DFT results

1. Sc-Cu-Ga compound Sc₈Cu₂Ga (C2/m): r2SCAN meta-GGA formation energy -0.2 eV per atom
2. titanium palladium phosphide (TiPdP) (Pnma): r2SCAN meta-GGA formation energy -1.0 eV per atom
3. Y-Fe-Al compound Y₃Fe₆Al₂ (Im-3m): r2SCAN meta-GGA formation energy -0.1 eV per atom
4. ScAu3Al7 (R-3c): r2SCAN meta-GGA formation energy -0.5 eV per atom
5. Pd-Pt-Ag compound Pd₄Pt₅Ag₂ (C2/m): r2SCAN meta-GGA formation energy 0.0 eV per atom
6. ordered Mg₀.₅Zn₀.₅Al (Pnma): r2SCAN meta-GGA formation energy 0.0 eV per atom
7. Ba₂OBrF (P3m1): r2SCAN+rVV10 formation energy -3.2 eV per atom
8. BaSr4Ca3 (P4/nmm): r2SCAN meta-GGA formation energy 0.0 eV per atom
9. Sr-Cu-Zn compound SrCu₂Zn₃ (P6/mmm): r2SCAN meta-GGA formation energy -0.2 eV per atom
10. Mg-Ag-Sn compound MgAg₄Sn (Cmmm): r2SCAN meta-GGA formation energy -0.1 eV per atom
11. Ag5PdTe6 (C2/m): r2SCAN+rVV10 formation energy -0.1 eV per atom
12. Ca3Ni2Rh2As4 (P-3m1): r2SCAN meta-GGA formation energy -0.9 eV per atom